Calculated properties

Calculations on BiCu₂GaSe₄ (I4̄2m) with r²SCAN+rVV10 yield a principal EFG component Vzz at the Se site of -12.2 ×10²¹ V/m² and an EFG asymmetry parameter η at the Se site of 0.98.
Calculations on YMn₆GaGe₅ (P6̄m2) with DFT-r2SCAN yield a principal EFG component Vzz at the Y site of 0.35 ×10²¹ V/m², an EFG asymmetry parameter η at the Y site of 0.61, a principal EFG component Vzz at the Mn site of -4.73 ×10²¹ V/m², an EFG asymmetry parameter η at the Mn site of 0.51, an unsigned quadrupole coupling constant (QCC) of Mn of 37.7 MHz and a highest Mn NQR frequency of 10.8 MHz.
Calculations on Ag3Fe(CN)6 (P-31m) with DFT-r2SCAN yield a principal EFG component Vzz at the N site of -4.47 ×10²¹ V/m², an EFG asymmetry parameter η at the N site of 0.28, an unsigned quadrupole coupling constant (QCC) of N of 2.21 MHz and a highest N NQR frequency of 1.81 MHz.
Calculations on RbGaSnF₆ (P3) with DFT-r2SCAN yield a principal EFG component Vzz at the Rb site of -1.11 ×10²¹ V/m², an EFG asymmetry parameter η at the Rb site of 0.00, an unsigned quadrupole coupling constant (QCC) of Rb of 3.59 MHz, a highest Rb NQR frequency of 1.80 MHz, a principal EFG component Vzz at the Ga site of 3.07 ×10²¹ V/m² and an EFG asymmetry parameter η at the Ga site of 0.00.
Calculations on LaAg (Pnma) with DFT-r2SCAN yield a principal EFG component Vzz at the La site of 8.61 ×10²¹ V/m², an EFG asymmetry parameter η at the La site of 0.01, an unsigned quadrupole coupling constant (QCC) of La of 42.9 MHz, a highest La NQR frequency of 9.19 MHz, a principal EFG component Vzz at the Ag site of -8.52 ×10²¹ V/m² and an EFG asymmetry parameter η at the Ag site of 0.07.
With r²SCAN+rVV10, we obtain for Fr₂RbYCl₆ (Fm3̄m) a principal EFG component Vzz at the Fr site of 0.00 ×10²¹ V/m², a principal EFG component Vzz at the Rb site of 0.00 ×10²¹ V/m², a principal EFG component Vzz at the Y site of 0.00 ×10²¹ V/m², a principal EFG component Vzz at the Cl site of 1.94 ×10²¹ V/m², an EFG asymmetry parameter η at the Cl site of 0.00 and an unsigned quadrupole coupling constant (QCC) of Cl of 3.83 MHz.
With DFT-r2SCAN, we obtain for WRu₃ (I4/mmm) a principal EFG component Vzz at the W site of -2.19 ×10²¹ V/m² and an EFG asymmetry parameter η at the W site of 0.00.
Calculations on EuRu₂Si₂ (I4/mmm) with DFT-r2SCAN yield a principal EFG component Vzz at the Eu site of -19.6 ×10²¹ V/m², an EFG asymmetry parameter η at the Eu site of 0.00, an unsigned quadrupole coupling constant (QCC) of Eu of 428 MHz, a highest Eu NQR frequency of 128 MHz, a principal EFG component Vzz at the Ru site of 7.96 ×10²¹ V/m² and an EFG asymmetry parameter η at the Ru site of 0.00.